Within B3LYP-D4/C-PCM, the first intermediate for Si-Ge bond breaking with aqueous H2F3⁻ as the etching species (SiGe represented by the SiH2(GeH3)-GeH3 cluster) (3 further explicit waters, etchant at 1 mol/L, associative path; at this point: adduct) is found to have a Si(central)–Ge(leaving) bond length of 2.396 Å, a Si–F distance to the incoming group of 1.864 Å and an angle of the new bond relative to the bond to the leaving group of 91 degrees.